Task: estimate the PBE result for a (10-10)-oriented Hf<sub>3</sub>Sb<sub>2</sub>S<sub>3</sub> surface (P-62m) (slab thickness = 12.5 Å).
Answer: work function 4.34 eV

Task: estimate the PBE result for TaNb6N7 (P-6m2).
Answer: bulk modulus 319 GPa

Q: What does PBE give for a (100)-oriented GeTiO<sub>4</sub> surface (Cmmm) (slab thickness = 6.5 Å)?
A: The surface energy is 0.30 J/m².

Q: What does PBE give for a neutral Mg vacancy (V<sub>Mg</sub>) (site 2 of 2) in ordered Mg<sub>0.375</sub>Zn<sub>0.625</sub>O (Amm2) (cell size N<sub>atoms</sub> = 32)?
A: The net spin moment of the cell is 1.985 μB and the largest spin moment on one atom is 0.400 μB.